DFT results

Task: estimate the HSE06 result for Pt4AlMg7 in No. 74 (far pair).
Answer: N(E) within ~0.4 eV of EF 0.284 states/eV per atom

Q: What does r2SCAN give for ZnIr2Sc3 in No. 123?
A: The N(E) within ~0.4 eV of EF is 0.406 states/eV per atom.

Task: estimate the HSE06 result for aluminum incorporated on the zinc sublattice (AlZn) in ZnPdLa2 in No. 11 (1 in 8).
Answer: N(E) within ~0.4 eV of EF 0.726 states/eV per atom

Q: What does HSE06 give for copper incorporated on the ruthenium sublattice (CuRu) in NiRu2B2 in No. 127 (1 in 16)?
A: The N(E) within ~0.4 eV of EF is 0.409 states/eV per atom.

Task: estimate the LDA result for a neutral vacant gallium site (VGa) (site 1 of 3) in Ga4Ni3CoY2 in No. 115 (30-atom cell).
Answer: N(E) within ~0.4 eV of EF 0.689 states/eV per atom

Task: estimate the PBEsol result for Ga5RhIrBa in No. 12.
Answer: N(E) within ~0.4 eV of EF 0.450 states/eV per atom and mixing energy relative to BaIr2Ga5 and BaRh2Ga5 in the Immm structure -0.723 meV/atom

Task: estimate the rVV10 result for NbTiHfTe6 in No. 8.
Answer: N(E) within ~0.4 eV of EF 0.579 states/eV per atom, modulus of rigidity (Hill average) 14.09 GPa, E_VRH 36.60 GPa, Γ-point frequency of the computational cell's topmost phonon branch 236.2 cm^-1, mixing energy relative to Hf2NbTe6 and Ti2NbTe6 in the C2/m structure 2.884 meV/atom and Poisson's ratio νH in the Hill approximation 0.299

Q: What does SOGGA give for GaInRh4La4 in No. 12?
A: The N(E) within ~0.4 eV of EF is 0.743 states/eV per atom.

Q: What does LAK give for neutral oxygen in an interstitial position (O(i)) in Y2SbTe in No. 166 (28-atom cell)?
A: The N(E) within ~0.4 eV of EF is 0.326 states/eV per atom.

Q: What does mBEEF give for Ge2SbS3 in P-1?
A: The N(E) within ~0.4 eV of EF is 0.189 states/eV per atom.

Task: estimate the HSE06 result for a neutral vacant tungsten site (VW) in W4NbZr in No. 216 (24-atom cell).
Answer: N(E) within ~0.4 eV of EF 0.463 states/eV per atom

Q: What does HSE06 give for Zn2Pd9Hf in No. 123?
A: The N(E) within ~0.4 eV of EF is 0.592 states/eV per atom.

Q: What does HSE06 give for a neutral aluminum antisite on the titanium site (AlTi) (site 2 of 5) in Al2Cu3Ti5 in No. 156 (40-atom cell)?
A: The N(E) within ~0.4 eV of EF is 0.488 states/eV per atom.

Task: estimate the PBEsol result for aluminum incorporated on the copper sublattice (AlCu) in B2 CuPd in No. 221 (1 in 16).
Answer: N(E) within ~0.4 eV of EF 0.721 states/eV per atom

Task: estimate the r²SCAN+D4+SOC result for Cu3AgSr2Sb4 in No. 115.
Answer: N(E) within ~0.4 eV of EF 0.289 states/eV per atom

Task: estimate the HSE06 result for manganese incorporated on the titanium sublattice (MnTi) in D019 InTi3 in No. 194 (1 in 18) (remark: doubtful: the cells may be in different spin or electronic states, so their differences needn't come from the stated change).
Answer: N(E) within ~0.4 eV of EF 0.441 states/eV per atom

Q: What does OFR2 give for GaZn2Y3 in No. 123?
A: The N(E) within ~0.4 eV of EF is 0.737 states/eV per atom.

Q: What does v2-sregTM give for cobalt incorporated on the rhodium sublattice (CoRh) (12-fold site) in AlRh3 in No. 127 (1 in 24)?
A: The N(E) within ~0.4 eV of EF is 0.846 states/eV per atom, the spin polarization near EF is -2.10 %, the total spin moment ms of the cell is 1.207 μ_B and the maximum atom-resolved spin moment is 1.603 μ_B.

Q: What does HSE12 give for a neutral aluminum antisite on the silver site (AlAg) (site 1 of 3) in AlGa3Ag4Ba2 in No. 21 (30-atom cell)?
A: The N(E) within ~0.4 eV of EF is 0.436 states/eV per atom.

Task: estimate the vdW-DF3-opt1 result for PdYCa2Sr in No. 10.
Answer: N(E) within ~0.4 eV of EF 0.906 states/eV per atom

Task: estimate the HSE06 result for H substituting for O in Ti4Cu2O in Fd-3m (1 in 4).
Answer: N(E) within ~0.4 eV of EF 0.348 states/eV per atom, spin polarization near EF -5.44 %, total spin moment ms of the cell 10.44 μ_B and maximum atom-resolved spin moment 0.526 μ_B

Task: estimate the MGGAC result for YScRu3Ni in R3m.
Answer: N(E) within ~0.4 eV of EF 0.764 states/eV per atom

Q: What does AM05 give for tin incorporated on the silicon sublattice (SnSi) (site 5 of 5) in NiCo2HfSi5 in No. 156 (1 in 20)?
A: The N(E) within ~0.4 eV of EF is 0.385 states/eV per atom.

Q: What does TM give for Ni3CoGeSi3 in No. 146?
A: The N(E) within ~0.4 eV of EF is 0.357 states/eV per atom.